| formula | symmetry | system | method | remark | A_iso(¹⁷⁷Hf) [MHz] | axial part (A∥ − A_iso)/2 of the ¹⁷⁷Hf hyperfine tensor [MHz] |
|---|---|---|---|---|---|---|
| monoclinic hafnium(IV) oxide | P21/c, No. 14 | Mo_{Hf} defect, charge -3, spin 1/2, about C1 symmetry, nucleus: Hf with 7 O at 1.99 to 2.41 Å and 1 Mo at 2.74 Å, 2.74 Å from the atom with the most spin | r2SCAN on HSE06 geometries | hardly checked against measurements for such a metal; this charge is never the stable one; the isotropic part lacks core polarization | -20.3 | -0.70 |